First-principles data

In the lab, AlPO4 (phase not stated) at ambient pressure shows an optical gap of 8.1 eV. Within PBE, AlPO4 (P3_121, trigonal) (under 15 GPa) is found to have a calculated energy gap of 6.3 eV.

Within PBE+SOC, MoTaC2 (P-3m1, trigonal) is found to have a calculated energy gap of 0.0 eV.

PtPd3Si4 (Amm2, orthorhombic) was studied in PBE, where its calculated energy gap equals 0.0 eV.

Cs2NaBiF6 (Fm-3m, cubic) (lattice parameters set to Cs2CuBiF6 values) was studied in r²SCAN, where its calculated energy gap equals 5.5 eV.

alpha-NaAlH4 ((001) plane strained biaxially by -3%) was studied in HSE06@PBE, where its calculated energy gap equals 5.7 eV.

Experiment gives unstrained AgO4I (I41/a) a band gap of 1.69 eV (direct). AgO4I (I-42m, tetragonal) ((001) plane strained biaxially by +1%) was studied in HSE06+D3(BJ), where its calculated energy gap equals 1.7 eV.

Mn6ZnSnC2 (P4/mmm, tetragonal) was studied in SCAN, where its calculated energy gap equals 0.0 eV.

Within r2SCAN+rVV10, Hf2Zr2N3 (R3m, rhombohedral) ((0001) plane strained biaxially by +1.6%) is found to have a calculated energy gap of 0.0 eV.